Calculated properties

crystal	symmetry	case	method	mean distance from S to 3 Ge neighbours (for the defect's S, 64-site cell, one k-point) [Å]
diamond-cubic germanium	Fd-3m, cubic	sulfur–arsenic defect pair (S_Ge–As_Ge), at the measured lattice, charge +1, C3v symmetry	HSE06	2.375